First-principles data

CaPdGaGe (space group R3m) | r²SCAN+D3(BJ)-ATM | D(E) averaged from about 0.2 eV below to about 0.2 eV above E<sub>F</sub> 0.418 states/eV per atom | average band velocity magnitude at E<sub>F</sub> 6.170 10⁵ m/s | orientationally averaged unscreened plasma frequency 5.022 eV | in-plane Drude plasma frequency 5.397 eV | Drude plasma frequency for light polarized along c 4.174 eV | direction-averaged resistivity scaling figure of merit (ρ<sub>0λ</sub>) 14.01 10⁻¹⁶ Ω m²
Zn<sub>3</sub>Pd<sub>2</sub>Mg (space group P6/mmm) | DFT-HSE06 | D(E) averaged from about 0.2 eV below to about 0.2 eV above E<sub>F</sub> 0.306 states/eV per atom
Ga<sub>4</sub>Pt<sub>2</sub>ZrHf (space group Amm2), 12 GPa | r²SCAN-L | D(E) averaged from about 0.2 eV below to about 0.2 eV above E<sub>F</sub> 0.342 states/eV per atom
Nb<sub>2</sub>Ti<sub>2</sub>N<sub>3</sub> (space group I4/mmm), at the lattice parameters of Ti<sub>2</sub>Mo<sub>2</sub>N<sub>3</sub> | vdW-DF-cx | D(E) averaged from about 0.2 eV below to about 0.2 eV above E<sub>F</sub> 0.455 states/eV per atom